Q: What does diffusion Monte Carlo on cohesion (with LDA's fixed nodes, against r²SCAN+rVV10) give for BrF in P2_12_12_1?
A: The ΔE_coh (DMC − DFT) is -0.26 eV atom⁻¹.